Calculated properties

We ran a mean-field microkinetic model on RPBE//rev-vdW-DF2 (worse than guessing on published processes) on thermal ALD Ru from Ru(Me-amd)2(CO)₂ with successive O₃ and H₂ exposures on Ru(101̄5) (doses: 10 Pa for 2 s then 100 Pa for 10 s then 100 Pa for 10 s, with 5 s purges, Me-amd: N,N'-dimethylacetamidinate) (remark: this model missed its lab check; every site acts as a step edge in the model; the precursor already loosens a ligand as it lands; the model has no sink for the precursor's carbon, so any that stays limits growth; etching; that may be false, as this functional puts deposition too far uphill; etching may be this functional's error) and found that its net Ru growth per cycle (300 °C) is -120 atoms/nm².